Computed values

DFT-PBE gives trigonal CSiSnTa [P3m1, No. 156] (remark: doubtful: it includes the strain energy of another functional's geometry) a formation energy from the elements of 0.64 eV atom⁻¹.